Simulation summary

## pentatungsten trisilicide (I4/mcm), W5Si3-type, (010)[001] shear, other stress components relaxed
DFT-r2SCAN results
d(W–Si) of the most stretched bond at shear strain γ = 17.5%: 3.124 Å
d(W–Si) of the most stretched bond at shear strain γ = 21%: 3.218 Å
d(W–Si) of the most stretched bond at shear strain γ = 22.6%: 3.270 Å
d(W–Si) of the most stretched bond at shear strain γ = 24.5%: 3.321 Å
d(W–Si) of the most stretched bond at shear strain γ = 28%: 3.414 Å